Computed values

Within PBEsol+SOC, TiAgCu [I4mm] (on the lattice of ZrAgCu) is found to have a density of states within about 0.2 eV of the Fermi energy of 0.648 states/eV per atom, a maximum site-projected spin moment of 0.375 μB and a largest magnitude of the atomic orbital moment μ$_{L}$ of 0.003 μB.
Within DFT (r2SCAN), hexagonal LuIr [No. 194] (uniaxially strained by +2.4% along [0001]) is found to have a lattice parameter a of 4.269 angstrom, a c of 5.439 angstrom, a theoretical density of 14.21 g/cm3, an average nearest-neighbour interatomic distance of 2.767 angstrom, a shortest Ir–neighbor distance in the first coordination shell of 2.719 angstrom and a longest Ir–X distance (X = first-shell neighbor) of 2.815 angstrom.
Within DFT (r2SCAN), Ag2HgCl2Br2 [C2] is found to have a softest optical mode frequency at q = 0 (negative if unstable) of 14.51 1/cm.
Within DFT (r2SCAN), orthorhombic ordered Sn$_{0.125}$Si$_{0.875}$ [No. 25] (remark: without LO-TO splitting) is found to have a maximum zone-center phonon frequency (no LO-TO splitting) of 503 1/cm.
Within rev-vdW-DF2, K2AgRhF6 [Fm-3m] is found to have a theoretical band gap E$_{g}$ of 1.37 eV.
NiWTe [P3m1] was studied in DFT (LDA), where its density of states within about 0.2 eV of the Fermi energy equals 0.927 states/eV per atom and its average Fermi velocity equals 2.811 10⁵ m/s.
tetragonal HfThF$_{8}$ [No. 119] was studied in CAM-B3LYP+SOC, where its softest optical mode frequency at q = 0 (negative if unstable) equals 64.25 1/cm.
Within rev-vdW-DF2, tetragonal Sc$_{5}$RuAl$_{4}$ [No. 123] (remark: doubtful: it includes the strain energy of another functional's geometry) is found to have a ΔE$_{f}$ of -0.55 eV/atom.
Within DFT-PBEsol, tetragonal EuPtSn$_{2}$Si [No. 107] is found to have a C33 of 130.3 GPa, a C44 of 33.85 GPa, a maximum site-projected spin moment of 6.826 μB, a Poisson's ratio from the Hill-averaged bulk and shear moduli of 0.333, a longitudinal sound speed in the polycrystalline material of 3.747 km s⁻¹ and a polycrystalline shear wave velocity of 1.873 km s⁻¹.
Within r²SCAN+SOC, tetragonal ZrPdAg [No. 129] is found to have a density of states within about 0.2 eV of the Fermi energy of 0.588 states/eV per atom.
Within DFT (r2SCAN), RuNi [P-3m1] is found to have an e-ph resistivity at 300 K (I ∥ ab) of 13.62 μΩ·cm, a ρ$_{c}$ (phonon-limited, 300 K) of 12.32 μΩ·cm, an electron-phonon interaction constant lambda of 0.415 and an electron mean free path λ (300 K) of 4.771 nm.
GeC [P42/mnm] (on the lattice of SiC) was studied in hybrid DFT (HSE06), where its theoretical band gap E$_{g}$ equals 2.93 eV.